DFT results

cubic tungsten [Im$\bar{3}$m], Re on W's site at the 1/2⟨111⟩ screw dislocation, 1/2⟨111⟩ dislocation, line along ⟨111⟩, one defect every 8.2 Å along the dislocation
functional: PBEsol
shortest interatomic distance to Re in the bulk crystal: 2.73 Å
q_Löwdin(Re), bulk: 0.23 e